Simulation summary

monoclinic HfO2, Ca-on-Hf substitution paired with a Nb-on-Hf substitution, charge 0, spin 1/2, about C1 symmetry, nucleus: O with 3 Hf at 2.04 to 2.19 Å, 2.79 Å from the atom with the most spin / r²SCAN on HSE06 geometries (remark: this charge is never the stable one; the sign means little, as η is near 1) / quadrupolar coupling constant χ of oxygen-17 1.30 MHz
rock salt MgO, F-on-O substitution paired with a Sc-on-Mg substitution, charge +1, spin 1/2, about C2v symmetry, nucleus: O with 6 Mg at 2.08 to 2.15 Å, 3.63 Å from the atom with the most spin, mean of 4 alike / r²SCAN on HSE06 geometries / quadrupolar coupling constant χ of oxygen-17 0.40 MHz / Voronoi atomic spin population ρ 0.002 electrons
zircon (ZrSiO4), P-on-Si substitution, charge 0, spin 1/2, about Cs symmetry, nucleus: O with 1 Si at 1.61 Å and 2 Zr at 2.19 Å, 2.19 Å from the atom with the most spin / HSE06 hybrid DFT (remark: this charge is never the stable one; the sign means little, as η is near 1) / quadrupolar coupling constant χ of oxygen-17 -2.73 MHz / quadrupolar asymmetry parameter η_Q 0.97
cubic Y2O3 (Ia-3), Ca on Y's site, charge 0, spin 1/2, on the Y site with 6 O at a mean 2.28 Å, about C1 symmetry, nucleus: O with 4 Y at 2.25 to 2.33 Å, 2.84 Å from the atom with the most spin / PBEsol on HSE06 geometries (remark: a lower, rearranged state exists; the sign means little, as η is near 1) / quadrupolar coupling constant χ of oxygen-17 1.02 MHz
alpha-quartz SiO2 (P3221), Bi-on-Si substitution, charge 0, spin 1/2, about C1 symmetry, nucleus: O with 1 Si at 1.62 Å and 1 Bi at 2.11 Å, with the most spin / PBEsol on HSE06 geometries (remark: the sign means little, as η is near 1) / quadrupolar coupling constant χ of oxygen-17 -5.09 MHz
baddeleyite (ZrO2), Nb-on-Zr substitution paired with a Sc-on-Zr substitution, charge -1, spin 1/2, about C1 symmetry, nucleus: O with 1 Nb at 2.13 Å and 3 Zr at 2.16 to 2.28 Å, 2.13 Å from the atom with the most spin / DD-PBE0 on HSE06 geometries (remark: the sign means little, as η is near 1) / quadrupolar coupling constant χ of oxygen-17 1.14 MHz
wurtzite ZnO (P63mc), vanadium (V, which isn't a vacancy) on Zn's site, charge +1, spin 1, about C3v symmetry, nucleus: O with 4 Zn at 1.96 to 1.98 Å, 3.8 Å from the atom with the most spin, mean of 6 alike / r²SCAN on HSE06 geometries / quadrupolar coupling constant χ of oxygen-17 -0.12 MHz / Voronoi atomic spin population ρ 0.000 electrons
rutile TiO2 (P42/mnm), Y on Ti's site, charge 0, spin 1/2, about C1 symmetry, nucleus: O with 3 Ti at 1.92 to 2.05 Å, 2.75 Å from the atom with the most spin / r²SCAN on HSE06 geometries (remark: the sign means little, as η is near 1) / quadrupolar coupling constant χ of oxygen-17 1.35 MHz
HfZrO4 (Pc), La on Zr's site next to Ti on Hf's site, polar orthorhombic phase, Hf and Zr in alternate (001) planes, charge 0, spin 1/2, about C1 symmetry, nucleus: O with 2 Zr at 2.05 to 2.18 Å and 1 Hf at 2.11 Å, 2.62 Å from the atom with the most spin / PBEsol on HSE06 geometries (remark: a lower, rearranged state exists; the sign means little, as η is near 1) / quadrupolar coupling constant χ of oxygen-17 0.46 MHz
θ-Al2O3 (C2/m), Ga on Al's site next to a vacancy of Al, charge -2, spin 1/2, on the Al site with 4 O at a mean 1.77 Å and the Al site with 4 O at a mean 1.77 Å, about C1 symmetry, nucleus: O with 2 Al at 1.89 to 1.90 Å, with the most spin / r²SCAN on HSE06 geometries / quadrupolar coupling constant χ of oxygen-17 -14.8 MHz / Voronoi atomic spin population ρ 0.859 electrons
monoclinic Ga2O3, Li-on-Ga substitution paired with the H interstitial, charge 0, spin 1/2, on the Ga site with 4 O at a mean 1.84 Å, about C1 symmetry, nucleus: O with 2 Ga at 1.89 to 2.00 Å and 1 Li at 1.90 Å, with the most spin / r²SCAN on HSE06 geometries / quadrupolar coupling constant χ of oxygen-17 -10.7 MHz / Voronoi atomic spin population ρ 0.740 electrons
HfSiO4 (I41/amd), B-on-Si substitution paired with a vacant O site, charge 0, spin 1/2, about Cs symmetry, nucleus: O with 1 B at 1.39 Å and 2 Hf at 2.25 Å, 4.42 Å from the atom with the most spin / r²SCAN on HSE06 geometries / quadrupolar coupling constant χ of oxygen-17 5.12 MHz / Voronoi atomic spin population ρ 0.041 electrons
wurtzite AlN, Ge-on-Al substitution paired with an O-on-N substitution, charge +1, spin 1/2, about Cs symmetry, nucleus: O with 3 Al at 1.83 to 1.84 Å, part of the defect, 2.48 Å from the atom with the most spin / r²SCAN on HSE06 geometries (remark: this charge is never the stable one) / quadrupolar coupling constant χ of oxygen-17 2.34 MHz / Voronoi atomic spin population ρ 0.166 electrons
InGaZnO4 (P2/m), interstitial N, Ga and Zn ordered in rows, charge 0, spin 1/2, about Cs symmetry, nucleus: O with 1 N at 1.34 Å and 2 In at 2.15 Å, 1.34 Å from the atom with the most spin / HSE06 hybrid DFT (remark: the sign means little, as η is near 1) / quadrupolar coupling constant χ of oxygen-17 10.7 MHz / quadrupolar asymmetry parameter η_Q 0.97